At the rev-vdW-DF2 level, GeBi$_{2}$Sb$_{2}$S$_{7}$ (P3m1) shows a ρ of 5.464 g/cm^3, an average nearest-neighbor distance ⟨d$_{NN}$⟩ of 2.731 Å, an a-axis length of 3.948 Å, a cell length c of 21.58 Å and a first-shell ⟨d⟩ at the S site of 2.807 Å.
At the DFT-PBEsol level, CdGeCO (P3m1) shows a frequency of the lowest Γ-point optical mode (negative values denote imaginary frequencies) of -148.8 cm⁻¹.
At the MACE-MPA-0 (machine-learned potential) level, Si3Ge3N8 (Pm) (-0.75% biaxial strain in the (001) plane) shows a total energy per atom referenced to zero strain of 1.591 meV atom⁻¹ and a mean in-plane normal stress in the tension-positive convention of -2.971 GPa.
At the MACE-MPA-0 (machine-learned potential) level, FeNiGe (P63/mmc) (+2.4% biaxial strain in the (11-20) plane) shows a V/N of 13 Å^3/atom.
At the DFT (LDA) level, L10 NiCu (ε$_{biax}$ = +1.5% in the (100) plane) shows a V/N of 11 Å^3/atom.
According to DFT-PBE, GeAs$_{2}$STe$_{3}$ (Imm2) (under an applied pressure of 3 GPa) has a distance from S to its farthest first-shell neighbor of 2.346 Å and a volume change of -6.790 %.
According to DFT-PBEsol, ordered SrHf$_{0.5}$Ti$_{0.5}$O$_{3}$ (P4/mmm) (ε$_{biax}$ = -0.5% in the (100) plane) (remark: doubtful) has a hole eff. mass (directional harmonic avg.) of 1.194 mₑ.
At the DFT (LDA) level, CdSiAs2 (P3m1) shows an E$_{f}$ of 0.1 eV per atom. In experiments on CdSiAs2 (I-42d), the formation enthalpy is -74.5 kJ/mol.
According to DFT-PBEsol, ordered In$_{0.5}$Ga$_{0.5}$N (P$\bar{4}$m2) has a bulk modulus B of 158 GPa.
According to DFT-PBEsol, AlPO$_{4}$ (aluminum phosphate) (I$\bar{4}$) has an energy relative to the P3221 phase of -3.11 meV atom⁻¹.
At the Stillinger-Weber (force field) level, CdHgS2 (Cm) shows a bulk modulus B of 65 GPa.
According to SevenNet-l3i5 (machine-learned potential), Pt2CoNi (P2/m) has a frequency of the lowest Γ-point optical mode (negative values denote imaginary frequencies) of 28.06 cm⁻¹.